DFT results

With r2SCAN meta-GGA, we obtain for NiCoZr2 in P21/m a 4d-projected local density of states at the Fermi level per eV per zirconium atom of 0.95, a 3d-projected local density of states at the Fermi level per eV per cobalt atom of 0.53 and a 3d-projected local density of states at the Fermi level per eV per nickel atom of 0.37.
With r2SCAN meta-GGA, we obtain for Ba2Au4AlSn3 in P-4m2 a mean atomic volume of 25.4 Å³/atom.